Computed values

A (112̄0) slab of alpha-LiAlO₂ (8.4 Å film) was studied in r²SCAN, where its surface energy per unit area equals 2.29 J/m^2.

Within SevenNet-0 (machine-learned potential), the (10-11) surface of PtCu (space group R-3m) (9.2 Å film) is found to have a surface energy per unit area of 1.57 J/m^2.

Within GGA-PBEsol, a (110) slab of CoNiAl₂ (space group P4/mmm, No. 123) (6.1 Å film) (remark: doubtful: it includes the strain energy of another functional's geometry) is found to have a surface energy per unit area of 2.20 J/m^2.

The (0001) surface of AlGaO3 (space group R-3) (8.8 Å film) was studied in SevenNet-0 (machine-learned potential), where its surface energy per unit area equals 0.89 J/m^2.

Within GGA-PBE, a (101) slab of Ta₂Si (space group I4/mcm, No. 140) (3.9 Å film) (remark: doubtful: it includes the strain energy of another functional's geometry) is found to have a surface energy per unit area of 2.49 J/m^2.

Within LAK, a (100) slab of PbMgO₂ (space group P4/nmm, No. 129) (9.6 Å film) (remark: doubtful: it includes the strain energy of another functional's geometry) is found to have a surface energy per unit area of 0.62 J/m^2.

A (100) slab of BCT-ZnO (11.0 Å film) was studied in MACE-MPA-0 (machine-learned potential), where its surface energy per unit area equals 0.57 J/m^2.

A (010) slab of ordered Ga₀.₄Al₀.₆ (space group Immm, No. 71) (6.2 Å film) was studied in PET-OMAD-S (machine-learned potential), where its surface energy per unit area equals 0.82 J/m^2.

A (110) slab of GaP (5.8 Å film) was studied in PBE+D3 (remark: doubtful: it includes the strain energy of another functional's geometry), where its surface energy per unit area equals 1.01 J/m^2. In experiments on it, the surface energy is 1.5 J/m² (single crystal, (110) face, indentation bend fracture).

The (100) surface of Sc3CoC4 (space group Immm) (5.1 Å film) was studied in SevenNet-0 (machine-learned potential), where its surface energy per unit area equals 1.79 J/m^2.

Within r²SCAN, the (110) surface of zinc-blende CdTe (space group F-43m) (11.7 Å film) (remark: doubtful: it includes the strain energy of another functional's geometry) is found to have a surface energy per unit area of 0.28 J/m^2.

Within GGA-PBE, a (010) slab of W₂MoSi₆ (space group Immm, No. 71) (7.9 Å film) is found to have a surface energy per unit area of 2.38 J/m^2.

Within revPBE, the (111) surface of L12 MnNi3 (space group Pm-3m) (8.2 Å film) (remark: doubtful: it includes the strain energy of another functional's geometry) is found to have a surface energy per unit area of 1.82 J/m^2.

Within GGA-PBE, a (112̄0) slab of Cd₂Be₂S₃Te (space group P3m1, No. 156) (7.8 Å film) is found to have a surface energy per unit area of -0.15 J/m^2.

Within r2SCAN+D4+SOC, a (100) slab of AlGa₂N₃ (space group Imm2, No. 44) (4.7 Å film) (remark: doubtful: it includes the strain energy of another functional's geometry) is found to have a surface energy per unit area of 2.49 J/m^2.

A (112̄0) slab of rhombohedral perovskite LaAlO₃ (5.4 Å film) was studied in GGA-PBEsol, where its surface energy per unit area equals 1.29 J/m^2.